Calculated properties

- monoclinic HfO2, N_O–Sr_Hf pair, charge +2, spin 1/2, on the O site with 3 Hf at a mean 2.08 Å, about C1 symmetry, nucleus: O with 1 N at 1.34 Å, 2 Hf at 2.14 to 2.36 Å and 1 Sr at 2.37 Å, 1.34 Å from the atom with the most spin: hybrid DFT (HSE06) PAW-sphere p spin population of the atom 0.099 electrons
- RhCl3 on O-precovered Rh(111) (9.9 O/nm²), 1.01 nm² cell: r2SCAN+rVV10//rev-vdW-DF2 (remark: the same calculation in rev-vdW-DF2 missed its lab check on clean surfaces; the layer rearranges into a higher form than its reference, and a lower one may exist; an adsorbed state may be short-lived; it may split as it lands; the search may have missed a lower arrangement of the layer; the slab's lower magnetic state isn't used) weakening of adsorption relative to the clean surface (positive if weaker) 2.55 eV
- α-cristobalite SiO2(101) with 4.9 single silanols per nm², band of the Hf-O stretch of OH bonded to Hf and Ti (mixed with the Hf-O stretch of O bonded to Hf and Ti; skeletal bend at Ti bonded to three Cl and two O; one mode per cell) at the reacting site after the step Hf-O-H* + TiCl4 → Hf-O-TiCl3* + HCl (earlier: HfCl4 binds at O-H and loses Cl as HCl, then H2O replaces the grafted group's Cl with OH, releasing HCl (three times)), 1.6 nm² cell: rev-vdW-DF2 (remark: the product may have lower forms) mean length of the bonds involved in the stretch 2.048 angstrom
- Zn4SeS3 in P-43m, interstitial Na, an ordered alloy, with the pure elements as reservoirs: hybrid DFT (HSE06) (remark: a lower state may be missing; not checked against measurements) energy of defect formation with the Fermi level at the gap centre 0.25 eV, ground-state defect charge for EF − EV = Eg/2 1 e, defect formation energy ΔHD,q (q = +1, EF = EV) -1.26 eV
- the reaction CH3CH(CH3)NH* → CH3CH(CH3)N* + H* on Co/Si-terminated CoSi2(110): rev-vdW-DF2 dTS(N-H), breaking bond 1.45 angstrom, transition-state imaginary-mode wavenumber with immobile slab atoms, sign dropped 1406 cm^-1, net Bader charge of the adsorbate at the transition state -1.16 e, ZPE correction to Ea,fwd -0.20 eV
- antiferrodistortive SrTiO3, titanium-site vanadium, net spin 1 μB at charge 0 and 2 μB at charge -1: hybrid DFT (HSE06) (remark: depends on the cell's size; may include a distortion of the host itself; such values missed their lab check) ΔE_rel at q = 0, initial geometry q = -1 1.08 eV, mean number of phonons emitted (Huang–Rhys factor) on relaxing in charge state 0 from the charge -1 geometry 21, 1D effective phonon energy ħΩ, charge 0, 0/-1 CCD 44 meV, ΔE_rel at q = -1, initial geometry q = 0 1.06 eV, mean number of phonons emitted (Huang–Rhys factor) on relaxing in charge state -1 from the charge 0 geometry 23, 1D effective phonon energy ħΩ, charge -1, 0/-1 CCD 38 meV
- an extra F atom in amorphous TiN, mean over cells, without zero-point energy: DFT (r2SCAN) (remark: not checked against measurements; the glass itself settled at a site, which makes this unsure; a most stable site has a host atom moved to another place, and a lower one may have been missed; a cell of the glass isn't fully settled; the settled glass's own saddles weren't calculated, which makes the barrier unsure; for H in metallic glasses such barriers are mostly above the measured ones; a learned potential made the glass) activation energy for diffusion 3.40 eV
- isolated TiO2(101) slab of 6 cation layers cleaved from bulk anatase (I41/amd), 2×1 cell, bare, doped with 1 Al for Ti and 1 interstitial H per 39 Å² cell, dopants in the outermost cation layer: r2SCAN on r2SCAN+rVV10 geometries (remark: not checked against measurements) solution energy (taking up corundum and H2O and giving off rutile TiO2) -0.282 eV per Al, doping-induced shift of the dopant-side vacuum level relative to the far-side vacuum level -0.56 eV
- added Pt atom in a-Pd80Si20, relaxed from the largest voids, mean over sites: DFT (r2SCAN) (remark: not checked against measurements; a learned potential made the glass; some hops end in hardly any well) solution energy at the saddle point of the lowest-barrier hop, relative to bulk Pt 1.31 eV
- amorphous Ga2O3 (a-Ga2O3), O atom (neighbours Ga at 1.90 Å (which has 4 O), Ga at 1.90 Å (4 O), Ga at 1.98 Å (5 O)), defect-free, quenched sample 8, 1 eV broadening, energy scale calibrated to ZnO's measured peak: r2SCAN with a full core hole (remark: such values missed their lab check; a learned potential made the glass) oxygen K-edge XAS onset (0.25 Mb cross-section threshold) 533.03 eV, centroid energy of the O K-edge absorption spectrum between 528 and 548 eV 538.90 eV, position of the 1st of 3 absorption peaks at the O K edge 534.8 eV, absorption peak position E_peak at the O K edge (peak 2 of 3) 538.4 eV, energy of the 3rd of 3 peaks in the O K-edge XAS spectrum 547.1 eV
- Mo in Im-3m, ordered alloy with arsenic at a site fraction x = 1/16 on the molybdenum sublattice, neutral Mo15As cell of symmetry Pm-3m, in tension along [100], other stresses relaxed: DFT (r2SCAN) transverse strain along [010] at 1% tensile strain -0.3 %, transverse strain along [010] at 2.5% tensile strain -0.7 %, transverse strain along [010] at 5% tensile strain -1.4 %, transverse strain along [010] at 7.5% tensile strain -2.1 %, transverse strain along [010] at 10% tensile strain -2.9 %, transverse strain along [010] at 12.5% tensile strain -3.7 %
- Nb solute atom at the [001] symmetric tilt Σ5 (310) grain boundary in face-centred cubic Ir, one solute atom per 0.94 nm²: DFT (r2SCAN) (remark: only its sign was checked against measurements) Rice-Wang change in cleavage work per impurity atom (negative when embrittling), impurity at its minimum-energy site on either cleaved surface 0.04 eV, ΔW_sep per unit area with the solute on its preferred fracture surface, at the most stable site 0.01 J/m^2
- amorphous InGaZnO4 of low density (4.75 g/cm³), O atom (neighbours Ga at 1.89 Å (which has 5 O), Zn at 1.97 Å (4 O), In at 2.04 Å (5 O)), defect-free, quenched sample 7, 1 eV broadening, energy scale calibrated to ZnO's measured peak: r2SCAN with a full core hole (remark: such values missed their lab check; a learned potential made the glass) oxygen K-edge XAS onset (0.25 Mb cross-section threshold) 531.68 eV, centroid energy of the O K-edge absorption spectrum between 528 and 548 eV 538.98 eV, position of the 1st of 4 absorption peaks at the O K edge 533.6 eV, absorption peak position E_peak at the O K edge (peak 2 of 4) 539.2 eV, energy of the 3rd of 4 peaks in the O K-edge XAS spectrum 542.5 eV, energy position of peak 4 of 4 in the O K-edge X-ray absorption near-edge structure 544.8 eV
- Ti-doped t-Hf0.25Zr0.75O2 (P42/nmc, 3.12% Ti on cation sites), stress-free, one quasi-random Zr24Hf7TiO64 cell: DFT (PBEsol) (remark: the same calculation in r2SCAN+rVV10 missed its lab check) one third of the trace of the static dielectric tensor at fixed strain 55.2, lowest principal clamped static permittivity ε^S 19.7, middle principal static relative permittivity at fixed strain 72.7, highest principal static k value at fixed strain 73.4
- ZnTe (space group F-43m) doped with 2.8×10²⁰ cm⁻³ In occupying 1.56% of the Zn sublattice, periodic array of neutral dopants, at the undoped r2SCAN+rVV10 lattice, no spin-orbit coupling: TASK on r2SCAN geometries (remark: not checked against measurements) calculated centroid of the majority-spin In s-derived in-gap level, measured from the valence band maximum 1.97 eV, calculated lower edge of the majority-spin In s in-gap level relative to the valence band maximum 1.79 eV, calculated upper edge of the majority-spin In s in-gap level relative to the VBM 2.02 eV, occupation of the In s level in the gap, majority spin 100 %, share on In of the majority-spin In s level in the gap 28 %
- theta-Al2O3, Si_Al–V_O pair, charge 0, spin 1/2, on the Al site with 4 O at a mean 1.77 Å and the O site with 3 Al at a mean 1.79 Å, about C1 symmetry, nucleus: O with 4 Al at 1.79 to 2.01 Å, 2.01 Å from the atom with the most spin: r2SCAN on HSE06 geometries oxygen-17 quadrupole coupling constant (QCC) -1.14 MHz, site spin magnetisation (Voronoi-cell integration) 0.048 electrons